Calculated properties

SnI2O6F2 (P2_1), two-dimensional (2D) nanosheet, 1L nanosheet | optB88-vdW | EA 4.5 eV
Al2Te5 (C2/m), two-dimensional (2D) nanosheet, 3L | vdW-DF-C09 | EA 3.6 eV
In4PSb3 (R3m), (11-20) face, 6.7 Å slab | r²SCAN | EA 4.4 eV
WSTe (Imm2), two-dimensional (2D) nanosheet, 2L | HISS | EA 3.7 eV